r2SCAN run on orthorhombic RhSi [Pnma, no. 62] finished: formation energy = -0.8 eV/atom [observed: RhSi (P213): formation enthalpy -122.17 kJ/mol, or -0.63312 eV/atom]